DFT results

Cu2Ag2In3Sn (Pmm2) was studied in PET-OMat-S (machine-learned potential), where its B_0 equals 59 GPa.